Computed values

formula  space group  system  functional  surface energy [J/m^2]
tetragonal Ag4 Pd1 Zn5  P4/mmm  (101) surface plane, film 9.1 angstroms in thickness  r²SCAN  1.22